| Formula | Space group | Case | Functional | Remark | Result |
|---|---|---|---|---|---|
| gaseous TiCl3(PH3) | - | name: trichloro(phosphine)titanium | ωB97M-V//ωB97X-D3(BJ) | not checked against measurements | adiabatic electron affinity 2.01 eV |
| diamond-cubic Ge | Fd-3m | O substitutional, best-case growth conditions for incorporation, μ_O = -2.73 eV and μ_Ge = 0 eV with the elemental standard states as zero | r2SCAN with HSE06 band edges | an unsure finite-size correction; not checked against measurements | formation energy with Fermi level at valence band top (charge 0) 3.13 eV; formation energy with Fermi level at valence band top (charge -1) 3.38 eV; formation energy with Fermi level in mid gap 3.00 eV |
| alpha-quartz SiO2 | P3221 | C on O's site next to Sn on Si's site, charge -1, spin 1/2, about C1 symmetry, nucleus: O with 2 Si at 1.59 to 1.62 Å, 2.76 Å from the atom with the most spin | r2SCAN on HSE06 geometries | in a test radical the isotropic part was over 25% off the all-electron value | isotropic ¹⁷O hyperfine coupling a -4.78 MHz; axial ¹⁷O hyperfine coupling b (A∥ = a + 2b) -1.50 MHz |
| Mo(110)-(2×1) with 0.5 ML of O in threefold hollow sites | - | N atom (bonded to 2 H and N, and to Mo of the surface; one of 2 alike) of intact adsorbed N2H4, θ = 0.89 nm⁻² | PBEsol ΔSCF on r2SCAN+rVV10 geometries | - | core-level N 1s binding energy (from the Fermi level, calibrated to one measured line) 401.18 eV |
| Cu | Fm-3m | W_Cu + H_i defect complex, periodic simulation cell of 108 sites | r²SCAN | not checked against measurements; only an order of magnitude, with no vibrational entropy | log10 of the equilibrium pairing constant (the pairs' concentration over the product of the lone atoms', all per host atom, in dilute solution at 100 °C) 2.8; log10 of the equilibrium pairing constant (the pairs' concentration over the product of the lone atoms', all per host atom, in dilute solution at 400 °C) 2.1 |
| GaN(0001) surface with 3/4 of the topmost Ga atoms terminated by OH and the remaining 1/4 by H2O | - | Cl atom (in ClMoO2; bonded to Mo; accepting an H bond from O) of the adsorbed product of the step O-H* + MoO2Cl2 → O-MoO2Cl* + HCl, θ = 0.95 nm⁻² | r2SCAN ΔSCF on r2SCAN+rVV10 geometries | not checked against measurements; the slab has an unscreened polarization field; the surface is metastable, as it has a lower form; the product may have lower forms | core-level Cl 2p3/2 binding-energy shift (relative to Cl bonded to Mo in gaseous MoO2Cl2) -3.52 eV; initial-state part of the Cl 2p3/2 shift (relative to Cl bonded to Mo in gaseous MoO2Cl2) -2.32 eV; final-state (screening) part of the Cl 2p3/2 shift (relative to Cl bonded to Mo in gaseous MoO2Cl2) -1.20 eV |
| amorphous 2:1:1 indium-gallium-zinc oxide | - | O atom (bonded to 3 In and 1 Zn; 3.59 Å from the defect) at an O vacancy (charge 0; the missing O was bonded to 2 In and 2 Zn; nearest metals Zn at 1.6 Å, Zn at 1.9 Å, In at 2.1 Å, In at 2.5 Å and Ga at 3.4 Å) | r²SCAN | such values missed their lab check; a learned potential made the glass | quadrupole coupling C_Q of ¹⁷O 3.71 MHz; field-gradient asymmetry η 0.17 |
| ion-pair production in the gas phase (e + CH2FBr → CH2Br⁺ + F⁻ + e) | - | - | ωB97M-V//ωB97X-D3(BJ) | not checked against measurements | thermochemical threshold energy at 0 K 9.92 eV |
| monoclinic HfO2 | P21/c | vacancy of O next to a vacancy of O, charge -3, spin 1/2, on the O site with 4 Hf at a mean 2.20 Å and the O site with 4 Hf at a mean 2.20 Å, about Ci symmetry, nucleus: O with 4 Hf at 2.12 to 2.28 Å, 2.28 Å from the atom with the most spin, mean of 2 alike | HSE | - | isotropic ¹⁷O hyperfine coupling a -3.78 MHz; axial ¹⁷O hyperfine coupling b (A∥ = a + 2b) -1.99 MHz; quadrupole coupling eQVzz/h of ¹⁷O 0.52 MHz; field-gradient asymmetry η 0.67; net spin on the atom (in its Voronoi cell) 0.028 electrons; net p spin on the atom (in its PAW sphere) 0.005 electrons |
| amorphous In-Ga-Zn oxide (In:Ga:Zn = 3:1:2) | - | O atom (bonded to 3 In and 1 Zn at 1.94 to 2.34 Å), defect-free, quenched sample 7 | HSE06 on r2SCAN geometries | such values missed their lab check; a learned potential made the glass | quadrupole coupling C_Q of ¹⁷O -1.88 MHz |
| polar o-ZrO2 with 6.25% of the cations replaced by Sb and 1.56% of the O sites left vacant as compensation | - | stress-free, Zr30Sb2O63 SQS supercell, one configuration | HSE | not checked against measurements | Hill bulk modulus 190 GPa; Hill shear modulus 99 GPa |
| elementary step AlClI2* + * → AlClI* + I* on Al3Ta(110) with Al termination | - | - | harmonic transition-state theory on rev-vdW-DF2 | this method missed its lab check on barriers | log10 of the forward rate constant in s⁻¹ (200 °C) 8.4; log10 of the forward rate constant in s⁻¹ (300 °C) 9.1; log10 of the forward rate constant in s⁻¹ (400 °C) 9.7; log10 of the backward rate constant in s⁻¹ (300 °C, per site at unit coverages) 11.5; log10 of the reaction probability per collision from the gas (300 °C) 0.0 |
| gaseous Ga(OAc)2 | - | name: bis(acetato)gallium | r2SCAN-D4//ωB97X-D3(BJ) | not checked against measurements | vertical ionization energy 8.01 eV; adiabatic ionization energy 6.53 eV; vertical electron affinity 1.16 eV; adiabatic electron affinity (the anion is rearranged) 2.15 eV; anion vertical detachment energy (the anion is rearranged) 3.52 eV |
| hexagonal La2O3 | P-3m1 | Y at the La position, best-case growth conditions for incorporation, μ_Y = -0.51 eV and μ_La = 0 eV with the elemental standard states as zero | r2SCAN with HSE06 band edges | not checked against measurements | formation energy with Fermi level at valence band top (charge +2) -1.25 eV; formation energy with Fermi level at valence band top (charge 0) 0.38 eV; formation energy with Fermi level in mid gap 0.38 eV |
| diamond cubic Si | Fd-3m | Au substitutional complexed with a N substitutional, charge +1, spin 1/2, about C1 symmetry, nucleus: Si with 3 Si at 2.32 to 2.37 Å and 1 Au at 2.42 Å, 4.07 Å from the atom with the most spin | PBEsol on HSE06 geometries | - | net spin on the atom (in its Voronoi cell) 0.127 electrons |
| two-atom system of uncharged Al and Ti in free space | - | lowest electronic state identified | scalar-relativistic r2SCAN | - | energy of the next electron configuration found above the lowest (2 Å apart) 0.44 eV; energy of the next electron configuration found above the lowest (2.2 Å apart) 0.58 eV |
| a shorted capacitor of polar (Pca21) Hf0.5Zr0.5O2 (111) between Ru(0001) electrodes | - | 6 cation planes thick, ordered alloy, hcp Ru strained to fit the film, abrupt single-domain model, polarization counted from cubic fluorite | PBEsol with a finer k-mesh on r2SCAN+rVV10 geometries | the same calculation in r2SCAN+rVV10 missed its lab check; includes any change in the interface's bonding | change in the electron barrier on polarization switching (pointing away from the electrode minus toward it) -0.18 eV |
| Cl substituting for Ru at the Σ5 (310)[001] symmetric tilt grain boundary in RuAl with the CsCl structure | - | solute at the most compressed Ru site of the GB, 1 atom per 0.84 nm² | r²SCAN | not checked against measurements; the solute relaxes over 1 Å off that site | segregation energy from a substitutional site in bulk RuAl (negative if bound) 0.41 eV |
| gas-phase dissociation Ta(allyl)Cl4⁺ (rearranged) → Ta(allyl)Cl3⁺ + Cl | - | - | ωB97M-V//ωB97X-D3(BJ) | not checked against measurements | dissociation energy at 0 K 1.92 eV |
| dissociation of adsorbed HCHO into CH2* and O* on Si-terminated C54 TiSi2(111) | - | - | harmonic transition-state theory on r2SCAN+rVV10//rev-vdW-DF2 | the same calculation in rev-vdW-DF2 missed its lab check on barriers | log10 of the forward rate constant in s⁻¹ (200 °C) 6.6; log10 of the forward rate constant in s⁻¹ (300 °C) 7.7; log10 of the forward rate constant in s⁻¹ (400 °C) 8.6; log10 of the backward rate constant in s⁻¹ (300 °C, per site at unit coverages) -2.0; log10 of the reaction probability per collision from the gas (300 °C) 0.0 |
| OH-terminated amorphous Ta2O5 (4.7 OH nm⁻²) | - | reaction Ru(EtCp)(dmpd) → Ru(EtCp)* + dmpd* (Ru(EtCp)(dmpd) = (2,4-dimethylpentadienyl)(ethylcyclopentadienyl)ruthenium), 1.27 nm² surface unit cell | rev-vdW-DF2//r2SCAN+rVV10 | r2SCAN+rVV10 missed its lab check on barriers; a lower path may exist; one patch of a glass that a learned potential made; the slab has a lower form | activation barrier (from the adsorbed state) 2.93 eV; transition-state energy (relative to the separated reactants) 1.70 eV |
| gas-phase dissociative electron attachment e⁻ + VO(OMe)2 → VO(OMe)⁻ + OCH3 | - | - | PBE0-D3(BJ)//ωB97X-D3(BJ) | not checked against measurements | thermochemical threshold energy at 0 K 2.75 eV |
| TiN | Fm-3m | free-standing 0.61 nm thick (111) film, 5 atomic layers, both faces Ti-terminated, 300 K, current along [1-21] | RPBE on rescaled r2SCAN geometries | not checked against measurements | ballistic conductance per width (Fermi level shifted by -0.2 eV) 6.26 G₀/nm; ballistic conductance per width (Fermi level shifted by -0.1 eV) 5.54 G₀/nm; ballistic conductance per width (Fermi level shifted by +0.1 eV) 5.22 G₀/nm; ballistic conductance per width (Fermi level shifted by +0.2 eV) 5.75 G₀/nm |
| P-doped SiGe (F-43m, 8.7×10²⁰ cm⁻³, 3.7% of Ge sites substituted) | - | ordered alloy phase, periodic dopants in the neutral charge state, undoped r2SCAN lattice vectors, spin-orbit effects omitted | HSE06 on r2SCAN geometries | this method missed its lab check | optical effective mass (undoped host with as many electrons in rigid bands) 0.368 m_e; unscreened plasma energy (undoped host with as many electrons in rigid bands) 1.80 eV |